Compound & Space group & Case & Functional & Bond length H-V (at the defect) [Å] \\
\hline
4H-carborundum & No. 186 & H interstitial neighboring Si-site vanadium, polytype 4H, -1 charge state, near-C_3v site symmetry & RPBE at r²SCAN's lattice & 1.684 \\